Calculated properties

We ran PBEsol on Si diffusion along the Σ7 (321)[-111] symmetric tilt grain boundary in bcc W (remark: the same calculation in r2SCAN missed its lab check) and found that its activation energy including any defect formation (along [-111]) is 0.87 eV, its activation energy including any defect formation (along [1-45]) is 4.54 eV, its activation energy in the easiest direction minus the bulk's is -4.10 eV and its activation energy in the easiest direction minus the bulk's, plus the segregation energy is -5.32 eV.
We ran RPBE on Co migration along the hcp Ru (10-12)[1-210] symmetric tilt GB (remark: the same calculation in r2SCAN missed its lab check) and found that its activation energy including any defect formation (along [1-210]) is 3.64 eV and its activation energy including any defect formation (along [10-1-1]) is 3.87 eV.
We ran RPBE on Mo diffusion along the coincidence-site-lattice interface between Cu(111) and β-Si3N4(0001) (matched at 9:1 surface cells, rotated by 0°, Si3N4 strained by -0.3% and -0.3%) (remark: the same calculation in r2SCAN missed its lab check; an idealized interface) and found that its activation energy including any defect formation (along [-101]) is 1.70 eV, its activation energy including any defect formation (along [1-21]) is 1.70 eV, its activation energy in the easiest direction minus the bulk's is -0.17 eV and its activation energy in the easiest direction minus the bulk's, plus the segregation energy is -0.80 eV.
We ran r2SCAN on Re diffusion along the coincidence-site-lattice interface between Mo(110) and β-Si3N4(0001) (matched at 15:2 surface cells, rotated by 19.5°, Si3N4 strained by 3.6% and 1.5%) (remark: this method missed its lab check; an idealized interface) and found that its activation energy including any defect formation (along [-111]) is 4.11 eV, its activation energy including any defect formation (along [1-12]) is 4.11 eV, its activation energy in the easiest direction minus the bulk's is -0.47 eV and its activation energy in the easiest direction minus the bulk's, plus the segregation energy is -0.91 eV.
We ran r2SCAN on Mg diffusion along the Σ5 (210)[001] symmetric tilt grain boundary in bcc Mo (remark: this method missed its lab check; may depend on the cell's width) and found that its activation energy including any defect formation (along [001]) is 2.83 eV, its activation energy including any defect formation (along [1-20]) is 3.32 eV, its activation energy in the easiest direction minus the bulk's is -1.48 eV and its activation energy in the easiest direction minus the bulk's, plus the segregation energy is -2.13 eV.
We ran RPBE on interfacial diffusion of H at the Cu(111)/Ru(0001) coincidence interface (matched at 13:12 surface cells, rotated by 16.1°, Ru strained by -2.7% and -2.7%) (remark: the same calculation in r2SCAN missed its lab check; an idealized interface) and found that its activation energy including any defect formation (along [-101]) is 0.30 eV, its activation energy including any defect formation (along [1-21]) is 0.30 eV, its activation energy in the easiest direction minus the bulk's is -0.01 eV and its activation energy in the easiest direction minus the bulk's, plus the segregation energy is -0.40 eV.
When Te migration along the Σ5 (310)[001] symmetric tilt grain boundary in fcc Rh is calculated with RPBE (remark: the same calculation in r2SCAN missed its lab check), the activation energy including any defect formation (along [1-30]) is 1.69 eV.
We ran PBEsol on interfacial diffusion of Cl at the Cu(111)/TaN(0001) coincidence interface with N-terminated WC-type TaN (matched at 4:3 surface cells, rotated by 30°, TaN strained by -0.6% and -0.6%) (remark: the same calculation in r2SCAN missed its lab check; an idealized interface) and found that its activation energy including any defect formation (along [-101]) is 0.88 eV, its activation energy including any defect formation (along [1-21]) is 0.88 eV, its activation energy in the easiest direction minus the bulk's is -0.72 eV and its activation energy in the easiest direction minus the bulk's, plus the segregation energy is -0.93 eV.
We ran RPBE on In diffusion in Cu (bulk) (remark: the same calculation in r2SCAN missed its lab check) and found that its activation energy including any defect formation is 1.46 eV.
When Si diffusion in Al (bulk) is calculated with PBEsol (remark: the same calculation in r2SCAN missed its lab check), the activation energy including any defect formation is 1.28 eV.
When bulk diffusion of As in fcc Ir is calculated with RPBE (remark: the same calculation in r2SCAN missed its lab check), the activation energy including any defect formation is 2.88 eV.
When H diffusion along the coincidence interface of Cu(111) with O-terminated α-quartz SiO2(0001) (matched at 4:1 surface cells, rotated by 0°, SiO2 strained by 2.8% and 2.8%) is calculated with r2SCAN (remark: this method missed its lab check; an idealized interface), the activation energy including any defect formation (along [-101]) is 1.28 eV, the activation energy including any defect formation (along [1-21]) is 1.31 eV, the activation energy in the easiest direction minus the bulk's is 0.92 eV and the activation energy in the easiest direction minus the bulk's, plus the segregation energy is -0.15 eV.
We ran r2SCAN on S interfacial diffusion along the coincidence boundary between Rh(111) and 3C-SiC(111) terminated by Si (matched at 4:3 surface cells, rotated by 30°, SiC strained by 0.7% and 0.7%) (remark: this method missed its lab check; an idealized interface) and found that its activation energy including any defect formation (along [-101]) is 1.83 eV, its activation energy including any defect formation (along [1-21]) is 1.83 eV, its activation energy in the easiest direction minus the bulk's is -0.34 eV and its activation energy in the easiest direction minus the bulk's, plus the segregation energy is -1.07 eV.
When O diffusion along the coincidence interface of Cu(111) with N-terminated wurtzite AlN(000-1) (matched at 13:9 surface cells, rotated by 13.9°, AlN strained by -2.2% and -2.2%) is calculated with RPBE (remark: the same calculation in r2SCAN missed its lab check; an idealized interface; some host atoms leave their sites in the lowest form; the cell's two interfaces act on each other across the thin layer), the activation energy including any defect formation (along [-101]) is 0.44 eV, the activation energy including any defect formation (along [1-21]) is 0.44 eV, the activation energy in the easiest direction minus the bulk's is -0.02 eV and the activation energy in the easiest direction minus the bulk's, plus the segregation energy is -0.98 eV.
When diffusion of Sb along the Ru(0001)–TiN(111) coincidence boundary, TiN being Ti-terminated (matched at 16:13 surface cells, rotated by 13.9°, TiN strained by 0.3% and 0.3%) is calculated with RPBE (remark: the same calculation in r2SCAN missed its lab check; an idealized interface), the activation energy including any defect formation (along [2-1-10]) is 3.48 eV, the activation energy including any defect formation (along [01-10]) is 3.48 eV, the activation energy in the easiest direction minus the bulk's is -0.92 eV and the activation energy in the easiest direction minus the bulk's, plus the segregation energy is -1.75 eV.
When diffusion of Hf along the coincidence interface between Cu(111) and Ti-terminated TiN(111) (matched at 4:3 surface cells, rotated by 30°, TiN strained by -2.4% and -2.4%) is calculated with PBEsol (remark: the same calculation in r2SCAN missed its lab check; an idealized interface), the activation energy including any defect formation (along [-101]) is 1.33 eV and the activation energy including any defect formation (along [1-21]) is 1.33 eV.
When Li diffusion along the Rh(111)/Al-terminated α-Al2O3(0001) coincidence interface (matched at 3:1 surface cells, rotated by 30°, Al2O3 strained by -2.2% and -2.2%) is calculated with RPBE (remark: the same calculation in r2SCAN missed its lab check; an idealized interface; the cell's two interfaces act on each other across the thin layer), the activation energy including any defect formation (along [-101]) is 1.08 eV, the activation energy including any defect formation (along [1-21]) is 1.08 eV, the activation energy in the easiest direction minus the bulk's is -2.15 eV and the activation energy in the easiest direction minus the bulk's, plus the segregation energy is -2.96 eV.
We ran PBEsol on Cu diffusion along the coincidence interface of Ru(0001) with bcc Ta(110) (matched at 6:5 surface cells, rotated by 19.5°, Ta strained by 0.2% and -1.8%) (remark: the same calculation in r2SCAN missed its lab check; an idealized interface; metastable, as the host can rebuild around the defect) and found that its activation energy including any defect formation (along [2-1-10]) is 3.67 eV and its activation energy including any defect formation (along [01-10]) is 3.82 eV.
We ran r2SCAN on interfacial diffusion of Ru at the Cu(111)/Ti(0001) coincidence interface (matched at 4:3 surface cells, rotated by 30°, Ti strained by -0.6% and -0.6%) (remark: this method missed its lab check; an idealized interface; metastable, as the host can rebuild around the defect) and found that its activation energy including any defect formation (along [-101]) is 1.59 eV and its activation energy including any defect formation (along [1-21]) is 1.59 eV.
When Bi diffusion along the coincidence interface of Rh(111) with O-terminated α-quartz SiO2(0001) (matched at 13:4 surface cells, rotated by 13.9°, SiO2 strained by -1.5% and -1.5%) is calculated with r2SCAN (remark: this method missed its lab check; an idealized interface), the activation energy including any defect formation (along [-101]) is 2.61 eV and the activation energy including any defect formation (along [1-21]) is 2.61 eV.